DFT results

With r2SCAN+rVV10, we obtain for RbCu2TcBr8 (C2/m) a magnetic moment per atom of 0.00 μ_B/atom. With r2SCAN+rVV10, we obtain for RbCaNpCl6 (P-31c) a magnetic moment per atom of 0.44 μ_B/atom. With r2SCAN+rVV10, we obtain for K4Pa3UTe8 (R-3m) a magnetic moment per atom of 0.00 μ_B/atom. Calculations on K2AcIrO6 (C2/m) with r2SCAN yield a magnetic moment per atom of 0.00 μ_B/atom. With r2SCAN+rVV10, we obtain for Cu2PdF8 (C2/m) a magnetic moment per atom of 0.00 μ_B/atom. With r2SCAN+rVV10, we obtain for EuLu2Se4 (Pnma) a magnetic moment per atom of 0.00 μ_B/atom. With r2SCAN, we obtain for Y2ScZn3 (P-3m1) a magnetic moment per atom of 0.00 μ_B/atom. With r2SCAN, we obtain for ScZrNi10 (Pmmm) a magnetic moment per atom of 0.29 μ_B/atom. Calculations on Co2ScSbO6 (R3) with r2SCAN+U yield a magnetic moment per atom of 0.00 μ_B/atom. With r2SCAN+U, we obtain for Cs5NpO5 (C2/m) a magnetic moment per atom of 0.00 μ_B/atom. Calculations on Hf2CoGa (P21/m) with r2SCAN yield a magnetic moment per atom of 0.00 μ_B/atom. With r2SCAN, we obtain for Y4PdSi3 (Pmm2) a magnetic moment per atom of 0.03 μ_B/atom. Calculations on Ti4Co9 (R-3m) with r2SCAN yield a magnetic moment per atom of 0.84 μ_B/atom. Calculations on Ni8Pt3Ga (Cm) with r2SCAN yield a magnetic moment per atom of 0.53 μ_B/atom. Calculations on Ba5Ca7 (Pmm2) with r2SCAN yield a magnetic moment per atom of 0.01 μ_B/atom. With r2SCAN, we obtain for La3Sc2 (R-3m) a magnetic moment per atom of 0.00 μ_B/atom.